First-principles data

* CdZnO2 (010) (Cm), 6.8 Å film: r2SCAN electron affinity (EA) 4.77 eV
* PtAsBr (P3m1), 2D form, 3 layers: PBE+D3(BJ) (remark: doubtful: the gap is so narrow that the bands may be crossed or inverted) theoretical minimum direct band gap 0.856 eV